Computed values

Task: estimate the PET-MAD-S 1.6 (machine-learned potential) result for CrB-type BNb in #63 (+3% (010) biaxial strain).
Answer: strain-induced change in total energy 34.93 meV atom⁻¹ and half-trace of the in-plane stress tensor (compression negative) 15.56 GPa